DFT results

When the etch step (*N)2(*NH)Si(NH2) + HF(g) + NH3(g) → (*N)2(*NH)SiF + NH3(g) + NH3(g) (HF replacing NH2, with NH3 as the proton's relay) on amorphous Si3N4 slab bearing 4.3 NH2 and 4.3 NH per square nanometer of surface (at the Si atom initially coordinated to four N atoms at 1.71, 1.71, 1.81 and 1.85 Å, breaking the 1.71 Å bond, 1.16 nm² supercell) is calculated with r2SCAN+rVV10 (remark: its edge-sharing tetrahedra may be unusually reactive; one patch of a glass that a learned potential made; one site of one small amorphous model; the surface is metastable, as it has a lower form), the length of the new Si-F bond in the product is 1.61 Å.
We ran r2SCAN+rVV10 on the etch step (*Ge)(*Si)(*SiH)SiH + F2(g) → (*Ge)(*SiH)SiHF + *SiF (F2 breaking the Si-Si back bond; Ge in place of one of the site's Si neighbours) on Si(100)-(2×1) passivated with one H per dimer atom (two per dimer) (simulation cell with a 1.18 nm² cross-section parallel to the surface) and found that its length of the new Si-F bond in the product (shorter of two) is 1.60 Å and its length of the new Si-F bond in the product (longer of two) is 1.63 Å.
We ran r2SCAN+rVV10 on the etch step (*Ge)(*GeH)(*Si)SiH + HF(g) → (*Ge)(*GeH)SiHF + *SiH (HF breaking the Si-Si back bond) on Si0.5Ge0.5(100)(2×1) with two H per dimer (one on each atom) (scission of the 2.36 Å bond at the Si center initially coordinated by one H (1.49 Å), one Si (2.36 Å) and two Ge (2.40, 2.45 Å), 1.22 nm² cell) (remark: one random arrangement of the alloy) and found that its length of the new Si-F bond in the product is 1.61 Å and its length of the new Si-H bond in the product is 1.48 Å.
We ran r2SCAN+rVV10 on the etch step (*O)2SiF2 + CH3F(g) → (*O)SiF3 + *OCH3 (CH3F breaking the Si-O back bond) on α-quartz SiO2(0001) with a geminal silanol density of 9.7 nm⁻² (computational cell spanning 1.44 nm² in the surface plane) and found that its length of the new Si-F bond in the product is 1.58 Å and its length of the new O-C bond in the product is 1.43 Å.
When the etch step (*NH)2(*O)Si(OH) + HF(g) + NH3(g) → (*NH)2(*O)SiF + H2O(g) + NH3(g) (HF replacing OH, with NH3 as the proton's relay) on amorphous Si2N2O terminated with 1.7 NH2, 3.4 OH and 3.4 NH groups per nm² (fourfold-coordinated Si, initially 1.62/1.66 Å from its O neighbors and 1.70/1.73 Å from its N neighbors, 1.62 Å bond dissociates, 1.18 nm² simulation cell) is calculated with r2SCAN+rVV10 (remark: its edge-sharing tetrahedra may be unusually reactive; one patch of a glass that a learned potential made; one site of one small amorphous model; the surface is metastable, as it has a lower form), the length of the new Si-F bond in the product is 1.59 Å.
When the etch step (*C)3Si(OH) + HF(g) + HF(g) → (*C)3SiF + HF(g) + H2O(g) (HF replacing OH, with a second HF as the proton's relay) on 4H-SiC(0001), with one OH on each top Si atom (0.98 nm² cell) is calculated with r2SCAN+rVV10 (remark: on the hexagonally stacked one of this polytype's two terraces), the length of the new Si-F bond in the product is 1.61 Å.